fluorinated (111) surface of cubic bixbyite In2O3, 3.4 F atoms/nm², reaction In(acac)3* → In vacancy + In(acac)3(g) at a top In atom (originally bonded to 3 O and 3 F), 1.78 nm² supercell / RPBE//r2SCAN+rVV10 (remark: not checked against measurements; a state may be metastable) / energy to desorb the etch product: -1.11 eV
YAl3N4 [Cm], sodium atom occupying an aluminum lattice site (NaAl), atomically ordered alloy, substitution at the 2a Wyckoff site, 4 neighbouring N atoms, average site–N distance 1.95 Å / DD-RSH-CAM / zero-phonon line (ZPL) for electron capture at q = -1: 2.40 eV / reorganisation energy λ for electron capture by a centre of charge -1: 0.79 eV / average phonon energy for electron capture in charge state -1: 66 meV / HR factor S, lower limit (e⁻ capture, charge state -1): 12.0 / classical barrier for nonradiative electron capture in the -1 charge state: 0.83 eV / photoluminescence peak energy for radiative recombination of a conduction-band electron with the defect in charge state -1: 1.62 eV